4H-SiC, B_C-Ge_Si pair, 4H polytype, charge 0, spin 1/2, on the hexagonal site of Si and the quasi-cubic site of C, about C1 symmetry, nucleus: C with 4 Si at 1.89 to 1.90 Å, 3.04 Å from the atom with the most spin | r2SCAN on HSE06 geometries (remark: in a test radical the isotropic part was over 25% off the all-electron value) | ¹³C Fermi contact term a: 25.1 MHz | dipolar ¹³C hyperfine coupling constant T (A∥ = a_iso + 2T): 11.4 MHz
C (Fd-3m), Al_C-Vac_C pair, charge -1, spin 1, about D3d symmetry, nucleus: C with 3 C at 1.51 to 1.52 Å and 1 Al at 2.02 Å, with the most spin, mean of 6 alike | PBEsol on HSE06 geometries | ¹³C Fermi contact term a: 36.5 MHz | dipolar ¹³C hyperfine coupling constant T (A∥ = a_iso + 2T): 11.9 MHz | local spin population from Voronoi analysis: 0.212 electrons